r2SCAN meta-GGA gives a Nb substitutional on Mo in molybdenite (MoS2) (No. 194) (2H polytype, at the measured lattice, charge -1, atom: S with 2 Mo at 2.41 Å and 1 Nb at 2.44 Å, 2.4 Å from the defect) a S Bader charge q (ground state) of -0.71 e and a Bader charge difference Δq of S (defective minus pristine crystal) of -0.09 e.
r2SCAN on r2SCAN+rVV10 geometries predicts that an S atom (in a molecule with no bond to the surface; bonded to H and C; accepting an H bond from O, donating an H bond to O) of intact adsorbed PhSH on hydroxylated α-Al2O3(0001), with 15.3 bridging OH per nm² (coverage 0.73 per nm²) has a ground-state q_Bader(S) of -0.01 e, a Bader charge on core-ionised S, counting the hole's positive charge of -0.04 e and an adsorbate's uptake of Bader electrons in response to core ionisation (overstates the charge transfer) of 0.12.
r2SCAN on r2SCAN+rVV10 geometries gives a surface S atom (bonded to H and Ge, and to Hf of the adsorbate; level with the adsorbate-free surface's top heavy atom) beside the adsorbed product of the step S-H* + HfCl4 → S-HfCl3* + HCl on Ge(100)-(2×1):H,SH with one of each on every dimer and all SH along the same edge of the row (surface coverage 0.78 nm⁻²) (remark: the product may have lower forms) a ground-state q_Bader(S) of -0.39 e and a Bader charge on core-ionised S, counting the hole's positive charge of -0.32 e.
r2SCAN meta-GGA predicts that Cl on S's site next to Ta on W's site in 2H-WS2 (P63/mmc) (2H polytype, at the measured lattice, charge 0, atom: S with 2 W at 2.41 Å and 1 Ta at 2.43 Å, 2.4 Å from the defect) has a S Bader charge q (ground state) of -0.75 e and a Bader charge difference Δq of S (defective minus pristine crystal) of -0.07 e.
r2SCAN meta-GGA predicts that Al on Zn's site next to a vacancy of S in zinc-blende ZnS (F-43m) (charge -1, atom: S with 1 Al at 2.32 Å and 3 Zn at 2.33 to 2.38 Å, 2.3 Å from the defect) has a S Bader charge q (ground state) of -1.16 e and a Bader charge difference Δq of S (defective minus pristine crystal) of -0.22 e.
r2SCAN meta-GGA predicts that an additional S atom in a-WSi2 (in one cell, at the most stable site, with nearby atoms Si 2.19, Si 2.36, Si 2.36, W 2.47 Å away) (remark: a most stable site has a host atom moved to another place, and a lower one may have been missed; a learned potential made the glass) has an AIM charge of S of -1.35 e, an estimated sulfur partial volume v_S of 23.1 Å^3 and a Δr_max over all host atoms (found for W) of 2.66 Å.
r2SCAN on r2SCAN+rVV10 geometries predicts that an S atom (in SH; bonded to H, and to Ga of the surface; accepting 2 H bonds from N, donating an H bond to N) of the adsorbed product of the step NH2* + H2S → SH* + NH3 on GaN(10-10), with one NH2 on each top Ga and one H on each top N (coverage 1.01 per nm²) (remark: the product may have lower forms) has a ground-state q_Bader(S) of -0.63 e, a Bader charge on core-ionised S, counting the hole's positive charge of -0.37 e and an adsorbate's uptake of Bader electrons in response to core ionisation (overstates the charge transfer) of 0.41.
r2SCAN meta-GGA predicts that a Ca substitutional on Hf neighboring a S substitutional on O in monoclinic HfO2 (No. 14) (charge +2, on the O site with 3 Hf at 2.04 to 2.14 Å, atom: S with 2 O at 1.65 to 1.67 Å, 4 Hf at 2.46 to 3.24 Å and 1 Ca at 2.82 Å, part of the defect) has a S Bader charge q (ground state) of 1.04 e.